Simulation summary

| crystal | symmetry | case | theory | result |
|---|---|---|---|---|
| Ni2Li3 | #166 | (10-11) surface plane | DFT-PBEsol | electron work function 2.74 eV |
| ordered In2Se2.5S0.5 | #119 | - | r2SCAN+rVV10 | total magnetic moment per atom 0.00 μB/atom |
| Pd5ZrSi | #123 | - | DFT-r2SCAN | volume per atom 15.7 A^3/atom |
| MoSi2-type FeAl2 | I4/mmm | - | DFT-r2SCAN | K0 126 GPa |